First-principles data

When TaTiZnGa (I-4m2) (on the lattice of ZrTiZnGa) is calculated with DFT (r2SCAN), the bulk resistivity at room temperature is 29.7 μΩ cm. We ran DFT (PBEsol) on Ag1 Rh2 Sc3 (P4/mmm) and found that its bulk resistivity at room temperature is 13.0 μΩ cm. We ran DFT (r2SCAN) on Cu5 Ta1 (P-62m) and found that its bulk resistivity at room temperature is 13.4 μΩ cm. We ran DFT (PBEsol) on BaCu2P4 (I4/mmm) and found that its bulk resistivity at room temperature is 68.4 μΩ cm. When Hf1 Pd2 Pt1 (P4/mmm) is calculated with DFT (r2SCAN), the bulk resistivity at room temperature is 10.4 μΩ cm. We ran DFT (PBEsol) on BaMgAl3 (I-4m2) (on the lattice of BaMgGa3) and found that its bulk resistivity at room temperature is 19.0 μΩ cm. We ran DFT (PBEsol) on Al1 N1 Zr2 (R3m) and found that its bulk resistivity at room temperature is 25.3 μΩ cm. We ran DFT (PBEsol) on Al3 Co1 Ni1 Ru1 (P3m1) and found that its bulk resistivity at room temperature is 8.7 μΩ cm. When MoNb4CN4 (P3m1) is calculated with DFT (PBEsol), the bulk resistivity at room temperature is 37.0 μΩ cm. When Pd1 Pt3 (Cmmm) is calculated with DFT (r2SCAN), the bulk resistivity at room temperature is 11.2 μΩ cm. We ran DFT (PBEsol) on Pt3 Ti2 (C2/m) and found that its bulk resistivity at room temperature is 64.5 μΩ cm. We ran DFT (PBEsol) on Ge1 Ni3 Pd3 Si2 (P-6) and found that its bulk resistivity at room temperature is 18.4 μΩ cm.